Simulation summary

(100) monoclinic AgBaO₃Y surface in P2₁/m, Ba termination above O, from the bulk band edges; r2SCAN; electron affinity χ -0.71 eV
Al2S3 in R-3c, (10-11) surface, ending in S over Al, S and Al, from the bulk band edges; HSE06; electron affinity χ 4.22 eV
(001) monoclinic BiCuMgS₃ surface in P2₁/m, S termination above S and Mg, from the bulk band edges; HSE06; electron affinity χ 4.40 eV
CuSCN in P63mc, (21-30) surface, ending in CuSCN over CuSCN, from the bulk band edges; r2SCAN; electron affinity χ 2.72 eV
(101̄0) trigonal AlGaN₂ surface in P3m1, AlN termination above GaN, from the bulk band edges; HSE06; electron affinity χ 2.31 eV
(110) orthorhombic AsPSiZn surface in I2₁2₁2₁, ZnSiAs₂ termination above ZnSiP₂, from the bulk band edges; r2SCAN; electron affinity χ 3.99 eV
(11̄0) triclinic Tm₂(C₂O₄)₃·6H₂O surface in P1̄, 3 H termination above OH₂ (out of O₃H₂), H, 2 O, 2 O (out of O₃H₂) and C, from the bulk band edges; r2SCAN+rVV10 (remark: 4f levels left out); electron affinity χ 2.38 eV
(210) cubic Hg₃MgTe₄ surface in P4̄3m, Hg (out of MgHg) termination above half a plane of Te, half a plane of Hg and 2 Te, from the bulk band edges; r2SCAN+rVV10; electron affinity χ 4.77 eV
LaNb7O19 in P321, (10-10) surface, ending in 2 O over O and 3 O, from the bulk band edges; r2SCAN; electron affinity χ 4.04 eV
(1̄11) triclinic C₅H₉CdClN₂S₃ surface in P1̄, 3 H termination above H, from the bulk band edges; HSE06; electron affinity χ 1.70 eV
BaZnPF in P4/nmm, (100) surface, ending in BaZnPF over BaZnPF, from the bulk band edges; HSE06; electron affinity χ 2.60 eV
(100) orthorhombic AlInN₂ surface in Pna2₁, InN termination above Al, from the bulk band edges; HSE06; electron affinity χ 3.47 eV
(111̄) monoclinic CuLa₂S₄ surface in P2₁/c, S termination above Cu (out of CuS), S (out of CuS), S, La, S, La and S, from the bulk band edges; r2SCAN; electron affinity χ 3.16 eV
(100) monoclinic F₆InVZn surface in C2, half a plane of F termination above half a plane of F and F, from the bulk band edges; r2SCAN+U; electron affinity χ 4.42 eV
(201) melilite-type Be₂GeO₇Y₂ surface, 2 O termination above O, from the bulk band edges; r2SCAN; electron affinity χ 1.45 eV
(011) orthorhombic silver metagermanate surface in P2₁2₁2₁, half a plane of Ag termination above Ag, from the bulk band edges; r2SCAN; electron affinity χ 5.17 eV